Calculated properties

Task: estimate the r²SCAN result for the (001) facet of orthorhombic Ag₂In [Cmcm] (d_slab = 4.8 Å).
Answer: mean distance to the nearest neighbour 2.932 Å, distance between the film's outermost nuclei 2.744 Å and shortest distance between two atoms 2.896 Å

Task: estimate the r²SCAN result for the (001) facet of cubic Ca₃Ir₄Sn₄ [I-43m] (d_slab = 8.0 Å).
Answer: mean distance to the nearest neighbour 2.747 Å, distance between the film's outermost nuclei 7.311 Å and shortest distance between two atoms 2.525 Å

Task: estimate the r²SCAN result for the (110) surface of HfTiSe4 [Imma] (5.2 Å film).
Answer: mean distance to the nearest neighbour 2.457 Å, distance between the film's outermost nuclei 3.100 Å and shortest distance between two atoms 2.407 Å

Q: What does HSE give for the (100) facet of monoclinic Cu₂Ge₃O₈ [C2/m] (d_slab = 4.8 Å) (remark: not the ground state)?
A: The mean distance to the nearest neighbour is 1.857 Å, the distance between the film's outermost nuclei is 2.984 Å and the shortest distance between two atoms is 1.838 Å.

Task: estimate the r²SCAN result for the (101) facet of tetragonal Rb₂VF₂Br₄ [I4/mmm] (d_slab = 11.6 Å).
Answer: mean distance to the nearest neighbour 2.394 Å, distance between the film's outermost nuclei 9.032 Å and shortest distance between two atoms 1.784 Å

Q: What does r²SCAN give for the (110) facet of cubic HfTiMoCo [F-43m] (d_slab = 6.6 Å)?
A: The mean distance to the nearest neighbour is 2.623 Å, the distance between the film's outermost nuclei is 4.522 Å and the shortest distance between two atoms is 2.520 Å.

Q: What does r²SCAN give for the (100) facet of tetragonal HfRuPdGa [I-4m2] (d_slab = 8.4 Å)?
A: The mean distance to the nearest neighbour is 2.649 Å, the distance between the film's outermost nuclei is 6.531 Å and the shortest distance between two atoms is 2.603 Å.

Q: What does r²SCAN give for the (001) surface of Y3Co [Pnma] (9.3 Å film)?
A: The mean distance to the nearest neighbour is 2.597 Å, the distance between the film's outermost nuclei is 7.498 Å and the shortest distance between two atoms is 2.480 Å.

Task: estimate the r²SCAN result for the (10-10) surface of Mg2Ni3As [P63/mmc] (4.3 Å film).
Answer: mean distance to the nearest neighbour 2.468 Å, distance between the film's outermost nuclei 2.954 Å and shortest distance between two atoms 2.335 Å

Task: estimate the r²SCAN result for the (001) surface of ScTiSi [P4/nmm] (14.3 Å film).
Answer: mean distance to the nearest neighbour 2.732 Å, distance between the film's outermost nuclei 12.06 Å and shortest distance between two atoms 2.691 Å

Q: What does GGA-PBEsol give for the (001) facet of tetragonal Tl₂HgSiTe₄ [I-42m] (d_slab = 17.5 Å)?
A: The mean distance to the nearest neighbour is 2.797 Å, the distance between the film's outermost nuclei is 16.40 Å and the shortest distance between two atoms is 2.483 Å.

Task: estimate the GGA-PBEsol result for the (010) facet of monoclinic La₃Al₄Ge₂ [C2/m] (d_slab = 6.5 Å).
Answer: mean distance to the nearest neighbour 2.740 Å, distance between the film's outermost nuclei 4.569 Å and shortest distance between two atoms 2.455 Å

Q: What does GGA-PBEsol give for a (001) slab of BiAlO₃ (thickness: approx. 10 Å, indexing: ordered cell, substitution: La for outermost Bi)?
A: The mean distance to the nearest neighbour is 1.850 Å, the height between the outermost atoms is 8.216 Å and the distance from a replaced site to the nearest atom of the rest of the film is 2.184 Å.

Task: estimate the r²SCAN result for the (110) facet of orthorhombic ScZr₂Bi [Cmcm] (d_slab = 8.3 Å).
Answer: mean distance to the nearest neighbour 3.001 Å, distance between the film's outermost nuclei 7.529 Å and shortest distance between two atoms 2.943 Å

Q: What does HSE give for the (100) surface of Sr2HfTe4 [Pbam] (8.2 Å film)?
A: The mean distance to the nearest neighbour is 2.957 Å, the distance between the film's outermost nuclei is 7.569 Å and the shortest distance between two atoms is 2.748 Å.

Task: estimate the r²SCAN result for the (100) facet of tetragonal Ni₂CuIn [I4/mmm] (d_slab = 5.8 Å).
Answer: mean distance to the nearest neighbour 2.504 Å, distance between the film's outermost nuclei 4.294 Å and shortest distance between two atoms 2.424 Å

Task: estimate the HSE result for the (100) facet of orthorhombic Pb₃Sn₂Se₅ [Immm] (d_slab = 8.5 Å).
Answer: mean distance to the nearest neighbour 2.785 Å, distance between the film's outermost nuclei 6.690 Å and shortest distance between two atoms 2.723 Å

Q: What does r²SCAN give for the (110) facet of tetragonal Hf₂Pt₃Pd [P4mm] (d_slab = 7.2 Å)?
A: The mean distance to the nearest neighbour is 2.713 Å, the distance between the film's outermost nuclei is 4.733 Å and the shortest distance between two atoms is 2.684 Å.

Task: estimate the r²SCAN result for the (0001) facet of rhombohedral Y₄Ru₂Ag [R-3m] (d_slab = 7.7 Å).
Answer: mean distance to the nearest neighbour 2.977 Å, distance between the film's outermost nuclei 6.064 Å and shortest distance between two atoms 2.942 Å

Task: estimate the r²SCAN result for the (110) facet of tetragonal Ti₄CO [I4₁md] (d_slab = 7.4 Å).
Answer: mean distance to the nearest neighbour 2.060 Å, distance between the film's outermost nuclei 6.349 Å and shortest distance between two atoms 1.980 Å

Q: What does r²SCAN give for the (100) surface of Ni2AuIn2 [P4/mbm] (10.3 Å film)?
A: The mean distance to the nearest neighbour is 2.563 Å, the distance between the film's outermost nuclei is 8.971 Å and the shortest distance between two atoms is 2.411 Å.

Q: What does r²SCAN give for the (11-20) facet of rhombohedral ZrTiPt₂Si₂ [R3m] (d_slab = 4.2 Å)?
A: The mean distance to the nearest neighbour is 2.445 Å, the distance between the film's outermost nuclei is 2.549 Å and the shortest distance between two atoms is 2.354 Å.

Q: What does r²SCAN give for the (001) facet of orthorhombic dimolybdenum carbide [Pnnm] (d_slab = 10.5 Å)?
A: The mean distance to the nearest neighbour is 2.073 Å, the distance between the film's outermost nuclei is 9.127 Å and the shortest distance between two atoms is 2.006 Å.

Q: What does r²SCAN give for the (110) surface of RuPt [P4/mmm] (11.4 Å film)?
A: The mean distance to the nearest neighbour is 2.655 Å, the distance between the film's outermost nuclei is 9.525 Å and the shortest distance between two atoms is 2.597 Å.

Task: estimate the r²SCAN+D3(BJ) result for a sheet of HfTiS2Se2 [P2/m] (2 layers).
Answer: mean distance to the nearest neighbour 2.503 Å, height between the outermost atoms 9.219 Å and mean spacing of the layers 6.012 Å

Task: estimate the GGA-PBEsol result for the (110) facet of monoclinic W₂Co₃Pt₄ [C2/m] (d_slab = 10.3 Å).
Answer: mean distance to the nearest neighbour 2.507 Å, distance between the film's outermost nuclei 8.934 Å and shortest distance between two atoms 2.395 Å

Task: estimate the HSE result for the (001) surface of cotunnite-type MnF2 [Pnma] (6.9 Å film) (remark: not the ground state).
Answer: mean distance to the nearest neighbour 2.062 Å, distance between the film's outermost nuclei 6.238 Å and shortest distance between two atoms 2.061 Å

Task: estimate the HSE result for the (11-20) facet of rhombohedral Zn₄SSe₂Te [R3m] (d_slab = 4.0 Å).
Answer: mean distance to the nearest neighbour 2.367 Å, distance between the film's outermost nuclei 2.912 Å and shortest distance between two atoms 2.257 Å

Task: estimate the GGA-PBEsol result for a (311) film of Ag (about 10 Å thick, with Pd for the outermost Ag).
Answer: mean distance to the nearest neighbour 2.737 Å, height between the outermost atoms 7.999 Å and distance from a replaced site to the nearest atom of the rest of the film 2.708 Å

Task: estimate the HSE result for the (11-20) facet of rhombohedral CsTlO₂ [R-3m] (d_slab = 3.5 Å).
Answer: mean distance to the nearest neighbour 2.272 Å, distance between the film's outermost nuclei 2.682 Å and shortest distance between two atoms 2.044 Å

Task: estimate the r²SCAN result for the (110) facet of tetragonal VMo₈ [I4/mmm] (d_slab = 13.2 Å).
Answer: mean distance to the nearest neighbour 2.646 Å, distance between the film's outermost nuclei 10.87 Å and shortest distance between two atoms 2.618 Å

Task: estimate the r²SCAN result for the (100) facet of tetragonal AgZnPS₄ [I-4] (d_slab = 14.2 Å).
Answer: mean distance to the nearest neighbour 2.142 Å, distance between the film's outermost nuclei 14.43 Å and shortest distance between two atoms 1.973 Å